Computed values

| compound | symmetry | system | lab value | theory | result |
|---|---|---|---|---|---|
| LiCoSe2 | R-3m | - | - | OFR2 | average volume per atom 16 A^3/atom |
| Al₃Ga₄N₃Sb₄ | R3m | - | - | r2SCAN meta-GGA | volumetric mass density 5.131 g/cc; average distance from each atom to its closest neighbor 2.201 Å; lattice constant a 3.817 Å; c lattice constant 68.41 Å; ⟨d⟩ from the N site to its 4 NNs 2.157 Å |
| Cd₃Mg₃Se₂Te₄ | P3m1 | - | - | WC | calculated band gap 0.9 eV |
| Fe (iron) | Fm3̄m | +1.2% shear strain between [001] and [110] | unstrained Fe (γ (fcc)): ordered moment = 0.7 μB (for Fe, precipitates in fcc copper, 1.5-4.6 K, neutron diffraction) | r2SCAN meta-GGA | density of states N(E) averaged over approximately E_F ± 0.2 eV 0.781 states/eV per atom; average Fermi velocity 4.029 10⁵ m/s; degree of spin polarisation around E_F -68.58 %; largest on-site spin moment 2.561 μB; strain energy E_s 296.8 meV per atom |